We ran r2SCAN+rVV10 with PBEsol's Born charges and ε∞ on anatase-type TiO₂ with Ti-site co-doping by 1 Ca and 2 Ta per 8 formula units (lowest arrangement found, stress-free, space group P1, the ideal anatase cell's axes a ≤ b, single domain at 0 K and fixed strain) (remark: this method missed its lab check; the field probably drives it into or near another form; the cell is polar, so this may be a frozen ferroelectric's response) and found that its effective dielectric constant along the b axis over a ±1 MV/cm field range is 82.5, its P_ind along b (E = 1 MV/cm, stiffer sense) is 4.52 μC cm⁻², its energy stored per unit volume in a 1 MV/cm field along the stiffer of the ±b directions is 2.25 J/cm³, its induced polarization along b at 1 MV/cm for the field polarity with the larger response is 9.91 μC cm⁻² and its b-axis energy storage density (ESD) at 1 MV/cm in the softer sense is 6.54 J/cm³. When the reaction H2* + F* → HF* + H* on Mo/Si-terminated tetragonal MoSi2(110) is calculated with rev-vdW-DF2, the stretched H–H distance of the dissociating bond in the transition state is 1.16 Å, the d(H–F) at the transition state for the incipient bond is 1.10 Å, the magnitude of the imaginary frequency at the transition state in the rigid-slab approximation is 291 cm^-1, the net charge on the adsorbate at the saddle point (Bader partitioning) is -0.61 e and the ZPE difference between transition state and initial state is -0.03 eV. When an isolated pair of neutral Be and Xe atoms (lowest electronic state found, spin-unrestricted) is calculated with scalar-relativistic MP2 (remark: unlike r2SCAN's), the difference between the numbers of majority- and minority-spin electrons at 0.45 Å is 0.00, the difference between the numbers of majority- and minority-spin electrons at 0.9 Å is 0.00, the difference between the numbers of majority- and minority-spin electrons at 1 Å is 0.00, the difference between the numbers of majority- and minority-spin electrons at 1.1 Å is 0.00 and the difference between the numbers of majority- and minority-spin electrons at 1.6 Å is 0.00. We ran ωB97X-D3(BJ) on gaseous WOCl4(OMe2)⁻ (doublet, anion of: tetrachloro(dimethyl ether)oxotungsten) and found that its zero point energy (ZPE) is 2.476 eV. When the gas-phase fragmentation Al(OH)⁺ → OH⁺ + Al is calculated with ωB97M-V//ωB97X-D3(BJ) (remark: not checked against measurements), the D(0 K) is 9.59 eV. When a free-standing (101) film of 3 cation layers cut from tetragonal (P42/nmc) HfO2 (indexed on a 3.6 × 3.6 × 5.2 Å cell, with 4 H2O taken up on each face per 45 Å² cell) is calculated with HSE06 on r2SCAN+rVV10 geometries (remark: not checked against measurements; it may have no barrier to the lower form; sensitive to the arrangement of H; only metastable; the k-mesh can miss a band edge), the ionisation energy (mean of both faces) is 6.52 eV, the electron affinity averaged over both surfaces is 1.02 eV and the computed energy gap (counting any surface states) is 5.50 eV. We ran harmonic transition-state theory on RPBE//rev-vdW-DF2 on the cleavage of adsorbed SiF₃I into adsorbed SiF₃ and one I adatom on the Si-terminated (021) face of TiSi₂ in the C49 structure (lattice constants ordered a < c < b) (remark: the reactant is unbound in this method, so this means little) and found that its log10 of the rate constant of the forward reaction in s⁻¹ at 200 °C is 5.9, its log10 of the rate constant of the forward reaction in s⁻¹ at 300 °C is 7.0 and its log10 of the rate constant of the forward reaction in s⁻¹ at 400 °C is 7.8. We ran HSE06-D3(BJ)//r2SCAN+rVV10 on aniline adsorbed on native copper oxide modeled as Cu₂O(100) with 5.6 bridging OH nm⁻² (1.43 nm² cell) (remark: not checked against measurements) and found that its energy change on adsorption of the intact molecule (negative if bound) is -0.97 eV. When the conversion of H₂O and GeH₂(OH)(GeH₃) to GeH₄ and GeH₂(OH)₂ in an aqueous medium (undissociated molecules at 1 mol/L in pure water, no explicit solvent) is calculated with ωB97M-V/C-PCM//B3LYP-D4 (remark: checked against only a few measurements), the ΔrG(25 °C) is -21.2 kJ mol⁻¹. When one HF molecule in hydrogenated amorphous silicon nitride (SiN:H) with 20% H (modelled as Si44N62H26) (at one cell's lowest site, centred 2.15 Å from the nearest atom of the undisturbed glass, closest contact H to N 1.58 Å) is calculated with PBE0-D3(BJ) on r2SCAN+rVV10 geometries (remark: not checked against measurements; the glass is a bond-switching model; for the intact gas, which may also react with the glass), the E(host + dissolved gas) − E(host) − E(free gas) is -0.85 eV. We ran HSE06 on r2SCAN geometries on an O atom (bonded to 3 In and 1 Ga; to 2 In and 1 Ga without the defect; 3.66 Å from the defect) at interstitial H (charge -1; as a hydroxyl; nearest metals In at 2.4 Å, Zn at 2.5 Å, Ga at 2.6 Å, Zn at 2.9 Å and In at 3.0 Å) in amorphous InGaZnO₄ (remark: such values missed their lab check; a learned potential made the glass; the structure isn't a minimum in HSE06; it may ionize in a larger cell; metals trap two of the electrons, and in HSE06 such forms are almost never as stable as charge +1) and found that its ¹⁷O quadrupolar coupling constant C_Q is 2.28 MHz. We ran PBEsol on HSE06 geometries on Ga on Si's site next to interstitial C in diamond cubic Si [Fd-3m] (charge 0, spin 1/2, about C2v symmetry, nucleus: Si with 4 Si at 2.34 to 2.36 Å, 5.25 Å from the atom with the most spin, mean of 4 alike) and found that its Voronoi atomic spin population ρ is 0.013 electrons. When the CH₂NC/Co(0001) adsorption system is calculated with optB88-vdW//rev-vdW-DF2 (remark: the same calculation in rev-vdW-DF2 missed its lab check), the energy of formation from CH₄(g), NH₃(g) and H₂(g) is 3.21 eV. We ran PBE0-D3(BJ)//ωB97X-D3(BJ) on the ionizing collision of an electron with a free CF₂BrCF₂Br molecule producing CF₂BrCF₂ + Br⁺ + 2e (parent molecule: 1,2-dibromotetrafluoroethane) and found that its thermochemical threshold at 0 K is 14.50 eV. We ran optB88-vdW//rev-vdW-DF2 on the CN adsorbate layer on the Si termination of HfSi(210) (axis convention b < c < a) (1.07 nm² cell) (remark: not checked against measurements; the surface itself rearranges; at best metastable in rev-vdW-DF2) and found that its integral formation energy per adsorbate at 9.4 nm⁻² coverage, vs. CH₄(g), NH₃(g) and H₂(g) is 2.45 eV. When Hf single atom on pristine 1H-phase WSe₂ monolayer, free-standing (where it lands) is calculated with r2SCAN+rVV10 (remark: this method missed its lab check), the perpendicular distance from the mid-plane of the sheet is 3.35 Å. We ran DD-r2SCAN on osmium replacing silicon in α-quartz SiO₂ (in its lowest form at each charge) (remark: the spin is unsure; not checked against measurements) and found that its relaxation volume ΔV_rel of the 0 charge state is 8.8 Å3, its slope of the defect formation energy versus biaxial strain in the (001) plane (tensile positive) for charge state 0 is -8 meV/%, its rate of change of the formation energy with uniaxial-stress tensile strain along [100], q = 0, lowest value over orientations is -26 meV/% and its strain sensitivity of the defect formation energy under [100] uniaxial tensile stress, signed maximum over orientations (q = 0) is 23 meV/%. We ran PBEsol ΔSCF on r2SCAN geometries on interstitial N in wurtzite GaN [P63mc] (charge -1, atom: Ga with 4 N at 1.82 to 1.96 Å, 2.8 Å from the defect) (remark: such values missed their lab check, which had only other elements) and found that its Ga 2p XPS chemical shift relative to the defect-free host is -0.88 eV. When magnesium-doped HfO₂ in the polar Pca2_1 phase, Mg on 3.12% of cation sites with compensating V_O on 1.56% of O sites ((001) film at -1% biaxial strain, one quasi-random Hf31MgO63 cell, single domain, axis 1 the long one and 3 along the polarization as counted from fluorite) is calculated with DFT (LDA) (remark: not checked against measurements), the C11 is 442 GPa, the C22 is 411 GPa, the C33 is 419 GPa, the C23 is 149 GPa, the C13 is 145 GPa and the C12 is 189 GPa. We ran binary-encounter-Bethe (BEB) theory on Hartree-Fock orbitals with an ωB97M-V threshold on gaseous RhCl(NH2) (name: amidochlororhodium) (remark: not checked against measurements; Hartree-Fock's electronic state may differ from DFT's; a ground state's spin is unsure) and found that its electron-impact ionization rate constant (Maxwellian EEDF, Te = 2 eV) is 3.5e-16 m³/s, its electron-impact ionization rate constant (Maxwellian EEDF, Te = 3 eV) is 2.7e-15 m³/s, its electron-impact ionization rate constant (Maxwellian EEDF, Te = 5 eV) is 1.6e-14 m³/s and its electron-impact ionization rate constant (Maxwellian EEDF, Te = 10 eV) is 8e-14 m³/s. When boron replacing oxygen in α-Ga₂O₃ (with the pure elements as reservoirs) is calculated with r2SCAN with HSE06 band edges (remark: not checked against measurements), the formation energy (EF = Eg/2) is 2.25 eV and the preferred defect charge q with the electron chemical potential at mid-gap is 3 e. We ran CCSD(T)//ωB97X-D3(BJ) on the gas-phase insertion GeH4 + SiH2 → GeH3SiH3 and found that its 298 K reaction enthalpy is -238.3 kJ mol⁻¹. We ran ωB97M-V//ωB97X-D3(BJ) on gaseous RuCl (name: ruthenium monochloride) and found that its weight of Ru-centered 4d orbitals in the vertical-ionization hole orbital is 90 %, its weight of Cl-centered 3p orbitals in the vertical-ionization hole orbital is 9 % and its root-mean-square orbital radius r_rms of the electron removed by vertical ionization is 1.2 Å. We ran ωB97M-V//ωB97X-D3(BJ) on the reaction Ge(SiCl₃)Cl₃(g) + e⁻ → GeCl₃⁻(g) + SiCl₃⁺(g) + e⁻ (remark: not checked against measurements) and found that its thermochemical threshold at 0 K is 6.81 eV.